cubic InAgRbCsCl₆ (F-43m, no. 216) was studied in GGA-PBE (remark: doubtful: the cell and its end members may not have kept one structure), where its energy of mixing from Cs2AgInCl6 and Rb2AgInCl6 in the Fm-3m structure equals 0.532 meV/atom.
Within PBE+D3(BJ), orthorhombic WCu₂P₂Cl₂ (Fmm2, no. 42) is found to have a calculated smallest direct gap of 0.873 eV.
Within PET-MAD-S 1.6 (machine-learned potential), a sheet of SiGeC2 (remark: doubtful: the cell and its end members may not have kept one structure) is found to have an energy of mixing from SiC and GeC as such sheets of 3.182 meV/atom.
Within GGA-PBE, the (11-20) surface of ilmenite-type LiNbO3 (R-3) (10.4 Å film) is found to have an ionization potential of 7.06 eV.